{"formula": "Ta20Os7Au3", "sg": "Amm2, no. 38", "case": "(013)-oriented surface", "xc": "r2SCAN meta-GGA", "γ_surf [J/m2]": 2.88}
{"formula": "HfNbS", "sg": "P4/nmm", "xc": "r2SCAN meta-GGA", "mass per unit volume [g/cm^3]": 9.22, "ΔE vs. competing phases [meV atom⁻¹]": 50, "cohesion energy [eV atom⁻¹]": 6.33, "Fermi-level density of states [per eV per atom]": 0.45}
{"formula": "V5Rh3", "sg": "P-4m2", "xc": "r2SCAN meta-GGA", "max. atomic moment [μB]": 0.30, "μ_0M [T]": 0.06, "magnitude of the spin polarisation P at the Fermi energy [%]": 23, "energy advantage of parallel spin alignment over the best alternative arrangement [meV per magnetic atom]": 5}
{"formula": "FeCoAl3", "sg": "P4mm, no. 99", "xc": "r2SCAN meta-GGA", "cell volume per atom [A^3/atom]": 12.3}
{"formula": "Fe2Ru3RhSn2", "sg": "I-42d, no. 122", "xc": "r2SCAN meta-GGA", "mass per unit volume [g/cm^3]": 10.56, "ΔE vs. competing phases [meV atom⁻¹]": -10, "cohesion energy [eV atom⁻¹]": 5.22, "Fermi-level density of states [per eV per atom]": 0.21}
{"formula": "CaTiSe2", "sg": "R-3m, no. 166", "xc": "r2SCAN meta-GGA", "mass per unit volume [g/cm^3]": 4.55, "ΔE vs. competing phases [meV atom⁻¹]": 104, "cohesion energy [eV atom⁻¹]": 4.65}
{"formula": "YGeO3", "sg": "C2/m, no. 12", "xc": "PET-MAD, harmonic, on a structure that the potential relaxed and DFT didn't", "lowest zone-center optical phonon frequency (MLIP, imaginary shown as negative) [cm^-1]": 101, "highest zone-centre mode wavenumber from an ML force field neglecting LO/TO splitting [cm^-1]": 782, "lowest vibrational wavenumber among modes that double the unit cell (machine-learned force field, negative when imaginary) [cm^-1]": 49, "frequency of the most unstable phonon mode with a machine-learned interatomic potential (negative, or 0 if all modes are stable) [cm^-1]": 0, "phonon ω_max (MLIP) [cm^-1]": 826, "mean phonon frequency ⟨ω⟩ (MLIP) [cm^-1]": 344}
{"formula": "Sc3ZrN", "sg": "P-3m1", "xc": "r2SCAN meta-GGA", "ΔH_f [eV atom⁻¹]": -0.87}
{"formula": "B2 TiBe", "xc": "r2SCAN meta-GGA", "ΔH_f [eV atom⁻¹]": -0.16}
{"formula": "CdTi2Te4", "sg": "Fd-3m", "xc": "r2SCAN meta-GGA", "net magnetic moment μ [μB per atom]": 0.29}
{"formula": "Cu2OF2", "sg": "Fddd", "xc": "a test of r2SCAN+rVV10's magnetic order (no splitting calculated)", "remark": "not an altermagnet", "mean AM spin splitting at the HSE06 level [eV]": 0.000}
{"formula": "PbIn2Se4", "sg": "Pnma, no. 62", "xc": "r2SCAN+rVV10", "rigidity modulus [GPa]": 25, "elastic modulus [GPa]": 66}
{"formula": "Cs2Mg3H8", "sg": "C2/m", "xc": "r2SCAN meta-GGA", "rigidity modulus [GPa]": 12, "elastic modulus [GPa]": 31}
{"formula": "Ge2WO5", "sg": "P21/c, no. 14", "xc": "r2SCAN meta-GGA", "mass per unit volume [g/cm^3]": 5.36, "ΔE vs. competing phases [meV atom⁻¹]": 216, "cohesion energy [eV atom⁻¹]": 5.37}
{"formula": "ZrOsTe", "sg": "F-43m, no. 216", "xc": "r2SCAN meta-GGA", "mass per unit volume [g/cm^3]": 10.73, "ΔE vs. competing phases [meV atom⁻¹]": 196, "cohesion energy [eV atom⁻¹]": 5.91}
{"formula": "NiGe4", "sg": "R-3m, no. 166", "xc": "r2SCAN meta-GGA", "ΔH_f [eV atom⁻¹]": -0.01}
{"formula": "As3F", "sg": "P-3, no. 147", "xc": "r2SCAN+rVV10", "net magnetic moment μ [μB per atom]": 0.00}
{"formula": "Zn2Ga2AlAs3S2", "sg": "R3m, no. 160", "xc": "HSE06 hybrid DFT", "net magnetic moment μ [μB per atom]": 0.00}
{"formula": "Bi2Se3 (bismuth triselenide)", "sg": "R-3c, no. 167", "experiment": "Bi2Se3 (R-3m): formation enthalpy -140.2 kJ/mol, or -0.2906 eV/atom (298 K)", "xc": "r2SCAN+rVV10", "ΔH_f [eV atom⁻¹]": -0.36}
{"formula": "Ag2MgO2", "sg": "R-3m", "xc": "r2SCAN meta-GGA", "mass per unit volume [g/cm^3]": 7.02, "ΔE vs. competing phases [meV atom⁻¹]": 190, "cohesion energy [eV atom⁻¹]": 3.71, "Fermi-level density of states [per eV per atom]": 0.64}
{"formula": "Al2Sn3N4", "sg": "P3m1, no. 156", "xc": "r2SCAN+rVV10", "cell volume per atom [A^3/atom]": 17.3}
{"formula": "LiTa3N4", "sg": "Pmma", "case": "(211) surface", "xc": "r2SCAN meta-GGA", "WF [eV]": 4.12}
{"formula": "Sc2GaTiO6", "sg": "R-3, no. 148", "xc": "r2SCAN+U", "mass per unit volume [g/cm^3]": 3.95, "ΔE vs. competing phases [meV atom⁻¹]": 38}
{"formula": "Cu11V4O16", "sg": "P-4m2, no. 115", "case": "double counting: following, bands: pbesol, kelvin: 600", "xc": "PBEsol+DMFT at 600 K", "share of the density of states projected onto magnetic ions at the poorer gap edge in dynamical mean-field theory (0 if there is no gap or a wide band sets it) [%]": 0.00, "DMFT quasiparticle weight Z": 1}
{"formula": "AcPtBi", "sg": "F-43m", "xc": "r2SCAN meta-GGA", "mass per unit volume [g/cm^3]": 11.60, "ΔE vs. competing phases [meV atom⁻¹]": -8, "cohesion energy [eV atom⁻¹]": 4.90, "Fermi-level density of states [per eV per atom]": 0.02}
{"formula": "AgCrVO4", "sg": "P4/nmm, no. 129", "xc": "r2SCAN+U", "ΔH_f [eV atom⁻¹]": -1.72}
{"formula": "Co2Pd14S7", "sg": "P-43m", "xc": "r2SCAN meta-GGA", "remark": "the magnetic order is undecided", "max. atomic moment [μB]": 2.00, "μ_0M [T]": 0.13, "magnitude of the spin polarisation P at the Fermi energy [%]": 17, "energy advantage of parallel spin alignment over the best alternative arrangement [meV per magnetic atom]": 0.0}
{"formula": "BaHf5Sn3", "sg": "P-6m2", "xc": "r2SCAN meta-GGA", "theoretical band gap E_g [eV]": 0.00}
{"formula": "NbPO5 (niobyl phosphate)", "sg": "C2/c, no. 15", "xc": "DD-RSH-CAM with spin-orbit coupling", "theoretical band gap E_g [eV]": 5.97}
{"formula": "Ta2Mn3Al", "sg": "R-3m", "xc": "r2SCAN meta-GGA", "net magnetic moment μ [μB per atom]": 0.00}
{"formula": "Mg2Co6C", "sg": "Fm-3m, no. 225", "xc": "GGA-PBEsol", "cell volume per atom [A^3/atom]": 10.8}
{"formula": "ZnAl2S4", "sg": "I-4", "case": "(101) surface", "xc": "r2SCAN meta-GGA", "remark": "may be polar", "γ_surf [J/m2]": 0.65}